First-principles data

According to r2SCAN on HSE06 geometries, a boron-on-nitrogen antisite (B_N) in c-boron nitride (charge +3, spin 1/2, about C1 symmetry) (remark: this charge is never the stable one) has a N↑ − N↓ summed over all B atoms of 0.73 electrons and a N↑ − N↓ summed over all N atoms of 0.27 electrons.